formula  symmetry  case  theory  remark  result  expt.
(20-21) ruthenium surface  P6₃/mmc, hexagonal  vicinal, unreconstructed, terrace plane: (10-11), terrace termination: short d12, edge termination: lowest PBEsol energy, min. CN: 8 (Ru)  r2SCAN+rVV10 on rescaled PBEsol geometries  not checked against measurements  electron work function 4.9 eV  Ru (hcp, P63/mmc): work function = 4.71 eV (298 K)
aqueous [Al(C4H3O6)(H2O)3]  -  octahedral, singlet, ligand bound by 1 alcohol O and 2 carboxyl O, protonated at alcohol O; ligand, in any protonation state: L-tartrate  ωB97M-V/SMD//B3LYP-D4 with 12 explicit outer waters  -  total IAO charge on the outer water molecules 0.34 e  -
bare TiN(100)  -  reaction [C4H10O3P]* + Ru(chd)(CO)3 → [C4H10O3P]Ru(chd)(CO)2* + CO (Ru(chd)(CO)3 = tricarbonyl(1,3-cyclohexadiene)ruthenium) at a full inhibitor layer of butylphosphonic acid (bound by BuPO3H2 → PC4H10O3* + ½ H2; 5.6 per nm²), 1.78 nm² cell, gas at 10 Pa  transition-state theory on optB88-vdW//r2SCAN+rVV10  not checked against measurements; from a constrained structure, not a true saddle; its electronic state is in doubt; with estimated vibrations  Arrhenius activation energy of the surface reaction starting from the adsorbed state at 250 °C 8.11 eV; log10 k_fwd (k_fwd in s⁻¹, adsorbed reactant) at 250 °C -66.8  -
aqueous cleavage of the Ge-O bond of Ge(OH)3-OSiH3 (a cluster model of SiGe's oxide) by H2O2 (keeping its O-O bond)  -  extra explicit waters: 3, etchant: 1 M, mechanism: associative  DLPNO-CCSD(T)/CBS//B3LYP-D4 plus ωB97M-V/SMD solvation  this method missed its lab check  ΔGRC relative to isolated reactants (T = 25 °C) 25.8 kJ mol⁻¹; G_rel of the Ge–O bond-forming, H-transfer transition state TS1 (25 °C, zero at separated reactants) 68.7 kJ mol⁻¹; ΔG of the adduct intermediate with respect to the separate reactants at 25 °C 66.7 kJ mol⁻¹; G(TS2) − G(separated reactants) for Ge–O bond breaking with H transfer at 25 °C 87.7 kJ mol⁻¹; Gibbs free energy of the product complex relative to the separated reactants at 25 °C 44.5 kJ mol⁻¹  -
iridium  Fm-3m, cubic  Br–vacancy complex, bromine with 12 Ir in its first coordination shell  r²SCAN  rough, from a coarse k-mesh  trace of the relaxation volume tensor 5.6 Å³  -
polar o-Hf₀.₅Zr₀.₅O₂ with 6.25% of the cations replaced by Ga and 1.56% of the O sites left vacant as compensation  -  (001) layer under equibiaxial strain of -1%, one Hf₁₅Zr₁₅Ga₂O₆₃ special quasi-random cell, domain-wall-free switching through Pbcm with oxygen displaced across the cation layers  r²SCAN  the same calculation in r2SCAN+rVV10 missed its lab check; real films switch at far lower fields  intrinsic coercive field from the maximum slope of the switching path, forward 16.5 MV/cm; intrinsic coercive field from the maximum slope of the switching path, backward 14.4 MV/cm  -
gas-phase dissociative ionization e⁻ + W(NtBu)2(NMe2)2 → W(NtBu)2(NMe2)⁺ + NMe2 + 2 e⁻  -  -  PBE0-D3(BJ)//ωB97X-D3(BJ)  not checked against measurements  thermochemical threshold at 0 K 10.05 eV  -
Mo(111) with adsorbed CH₂C(O)CHC(CH)O  -  -  RPBE//rev-vdW-DF2  the same calculation in rev-vdW-DF2 missed its lab check  energy of formation from CH₄(g), H₂O(g) and H₂(g) 5.59 eV  -
single Pt_Al defect 4.0 Å beneath the Al-terminated Al₃Ta(110) surface  -  -  rev-vdW-DF2  -  signed vertical distance of Pt above the clean slab's top atoms -3.83 Å; off-center displacement of Pt 0.13 Å; r(Pt–nearest Ta) 2.72 Å; r(Pt–nearest Al) 2.75 Å; Bader effective charge of Pt -2.13 e; largest shift in a host atom's position 0.15 Å  -
underdense amorphous InGaZnO₄ of density 5.53 g/cm³  -  O atom (bonded to 4 In at 2.07 to 2.32 Å), quenched sample no. 3, free of defects  HSE06 on r2SCAN geometries  such values missed their lab check; a learned potential made the glass; the sign means little, as η is near 1  C_Q(¹⁷O) 2.51 MHz  -
orthorhombic germanium selenide  -  point defect Tiᵢ  DD-RSH-CAM  this charge state isn't settled  nearest-neighbour Ti–Se distance, charge state +3 2.53 Å; nearest-neighbour Ti–Se distance, charge state +2 2.48 Å; nearest-neighbour Ti–Se distance, charge state 0 2.61 Å  -
hafnia  Pca2₁, orthorhombic  (F_{O}–Hᵢ) defect complex, charge 0, at a 3-fold site of O, C1 symmetry, local vibrational mode: the highest of 3  RPBE at r2SCAN's lattice  -  wave number within the harmonic approximation 1601 cm^-1  -
Ni segregated at the Σ5 (210)[001] symmetric tilt grain boundary in fcc Rh  -  Γ = 1/0.81 atoms/nm²  RPBE  only its sign in r2SCAN was checked against measurements  Rice-Wang embrittlement energy per solute atom, signed negative for embrittlers and positive for cohesion enhancers, solute at its lowest-energy site on either fracture surface -0.15 eV  -
the gas-phase reaction Zn(acac)2(OH2) → Zn(acac)2 + H2O  -  acac: acetylacetonato  ωB97M(2)//PBE0-D3(BJ)  not checked against measurements; a ligand is only loosely held  reaction enthalpy for bond cleavage at 298 K 22.1 kJ mol⁻¹  -
polar orthorhombic Pca2_1 phase of HfO₂ with 12.5% of its cations replaced by Al plane by plane in adjacent planes normal to its a axis and 3.12% of its O sites vacant for charge compensation  -  cell and ions relaxed to zero stress, Hf₂₈Al₄O₆₂ cell, single-domain state, 1 along the long axis, 3 along P measured from the fluorite phase  r²SCAN  not checked against measurements; the polar phase is strongly distorted  stress-form piezoelectric constant (e33) -2.03 C/m²; stress-form piezoelectric constant (e31) -2.52 C/m²; stress-form piezoelectric constant (e32) -1.44 C/m²; stress-form piezoelectric constant (e15) -0.31 C/m²; stress-form piezoelectric constant (e24) 0.50 C/m²  -
alpha-quartz silica  -  point defect Siᵢ, charge +3, spin 1/2, about C1 symmetry, nucleus: O with 2 Si at 1.58 to 1.67 Å, 1.58 Å from the atom with the most spin  HSE06  this charge is never the stable one  oxygen-17 hyperfine interaction tensor eigenvalue closest to zero -65.5 MHz; intermediate-magnitude principal value of the ¹⁷O hyperfine tensor -68.2 MHz; largest-magnitude principal value of the ¹⁷O hyperfine tensor -94.1 MHz; core spin-polarisation contribution to A_iso(¹⁷O) 4.54 MHz  -